First-principles data

CoMnCS (Pmn2_1) | DFT (PBEsol) | density of states N(E) averaged over approximately E_F ± 0.2 eV: 0.599 states/eV per atom
PtPd3Ni2Si3 (Amm2), +3% uniaxial strain along [100] | MS2 | density of states N(E) averaged over approximately E_F ± 0.2 eV: 0.221 states/eV per atom
monoclinic Cr3Se4 | DFT (LDA) | density of states N(E) averaged over approximately E_F ± 0.2 eV: 0.417 states/eV per atom | spin polarization ratio near the Fermi energy: 42.81 % | max. atomic spin moment m_s: 3.063 μB [observed: ordered moment = 3 μB (for Cr, 4.2 K, Cr II site)]
PtGe3SSe3 (R3m) | DFT (PBE) | density of states N(E) averaged over approximately E_F ± 0.2 eV: 0.654 states/eV per atom
NbTiN2 (P4/mmm) | revTPSS | density of states N(E) averaged over approximately E_F ± 0.2 eV: 0.436 states/eV per atom | Fermi velocity averaged over the Fermi surface: 8.115 10⁵ m/s
TaMoGeSi3 (P4mm) | DFT (LDA) | density of states N(E) averaged over approximately E_F ± 0.2 eV: 0.239 states/eV per atom
SrAl2PbO6 (P4/mmm) | rSCAN | density of states N(E) averaged over approximately E_F ± 0.2 eV: 0.503 states/eV per atom
ReSeTe (P63mc) | DFT (PBE) | density of states N(E) averaged over approximately E_F ± 0.2 eV: 0.810 states/eV per atom
ordered Ga0.5Al0.5Sb (Cm) | rSCAN | density of states N(E) averaged over approximately E_F ± 0.2 eV: 0.364 states/eV per atom | Fermi velocity averaged over the Fermi surface: 9.725 10⁵ m/s
Pb4Bi2PN (Amm2) | DFT (PBEsol) | density of states N(E) averaged over approximately E_F ± 0.2 eV: 0.509 states/eV per atom
rutile WO2 | DFT (PBE) | density of states N(E) averaged over approximately E_F ± 0.2 eV: 0.252 states/eV per atom
Sr2SbVO6 (Pm) | DFT (PBE) | density of states N(E) averaged over approximately E_F ± 0.2 eV: 0.170 states/eV per atom | spin polarization ratio near the Fermi energy: 71.79 % | max. atomic spin moment m_s: 0.633 μB
TaMoN2 (P-3m1) | BLYP | density of states N(E) averaged over approximately E_F ± 0.2 eV: 0.435 states/eV per atom | Fermi velocity averaged over the Fermi surface: 5.681 10⁵ m/s
Hg4SnSe4Te (R3m) | DFT (PBEsol) (remark: doubtful) | density of states N(E) averaged over approximately E_F ± 0.2 eV: 0.247 states/eV per atom
NbTiSe3Te (P3m1), +1.5% biaxial strain in the (0001) plane, other dimensions held | r2SCAN+rVV10 (remark: doubtful: the average over energy may be far from the value at the Fermi level itself, and can even change the other way) | density of states N(E) averaged over approximately E_F ± 0.2 eV: 0.820 states/eV per atom
Pt2PdRuSi4 (Pm) | revPBE | density of states N(E) averaged over approximately E_F ± 0.2 eV: 0.369 states/eV per atom
Co4HfZrSi4 (C2/m) | DFT (PBEsol) | density of states N(E) averaged over approximately E_F ± 0.2 eV: 0.542 states/eV per atom
Ni5AuSn2 (Amm2) | LAK | density of states N(E) averaged over approximately E_F ± 0.2 eV: 0.562 states/eV per atom
Pb2CGe (P-4m2) | PBE+D3(BJ) | density of states N(E) averaged over approximately E_F ± 0.2 eV: 0.286 states/eV per atom
WRuN2 (P3m1) | DFT (PBEsol) | density of states N(E) averaged over approximately E_F ± 0.2 eV: 0.563 states/eV per atom | G_VRH: 85.42 GPa | Hill-averaged Young's modulus: 233.6 GPa | C11: 385.3 GPa | C12: 169.0 GPa | C13: 264.4 GPa
La2FeAlO6 (Fm-3m) | RPBE | density of states N(E) averaged over approximately E_F ± 0.2 eV: 0.462 states/eV per atom | spin polarization ratio near the Fermi energy: -100 % | max. atomic spin moment m_s: 0.870 μB
Li3AuBr4 (I4/mmm) | DFT (PBE) | density of states N(E) averaged over approximately E_F ± 0.2 eV: 0.087 states/eV per atom | G_VRH: 12.34 GPa | Hill-averaged Young's modulus: 32.53 GPa | C11: 52.37 GPa | C12: 22.59 GPa | C13: 21.47 GPa
TiNbCoAl5 (P4/mmm) | RPBE | density of states N(E) averaged over approximately E_F ± 0.2 eV: 0.679 states/eV per atom
alpha-Y | TPSS | density of states N(E) averaged over approximately E_F ± 0.2 eV: 1.950 states/eV per atom | Fermi velocity averaged over the Fermi surface: 2.670 10⁵ m/s
TiNb3Al2C2 (P3m1) | DFT (r2SCAN) | density of states N(E) averaged over approximately E_F ± 0.2 eV: 0.359 states/eV per atom
WOS (Cmmm) | DFT (PBEsol) | density of states N(E) averaged over approximately E_F ± 0.2 eV: 0.372 states/eV per atom
BaTi2HfO6 (P4/mmm) | DFT (PBEsol) | density of states N(E) averaged over approximately E_F ± 0.2 eV: 0.453 states/eV per atom
AgIn (P4/mmm), +2.4% biaxial strain in the (001) plane | r2SCAN+D4 | density of states N(E) averaged over approximately E_F ± 0.2 eV: 0.341 states/eV per atom | Fermi velocity averaged over the Fermi surface: 12.05 10⁵ m/s | average in-plane normal stress (+ tensile, − compressive): 2.051 GPa
TiTa2W2Cr (C2/m), +1.2% uniaxial strain along [100] | r2SCAN+rVV10 | density of states N(E) averaged over approximately E_F ± 0.2 eV: 0.393 states/eV per atom
Na2Au2PbGe (Cm), +4.5% biaxial strain in the (001) plane | PBE+D3(BJ) | density of states N(E) averaged over approximately E_F ± 0.2 eV: 0.281 states/eV per atom
rock-salt ZrN (Fm-3m) | DFT (LDA) | density of states N(E) averaged over approximately E_F ± 0.2 eV: 0.317 states/eV per atom
TaMoSe4 (P-6m2), +1.2% biaxial strain in the (0001) plane | rev-vdW-DF2 | density of states N(E) averaged over approximately E_F ± 0.2 eV: 0.442 states/eV per atom | strain energy per atom: 3.700 meV/atom | average in-plane normal stress (+ tensile, − compressive): 2.383 GPa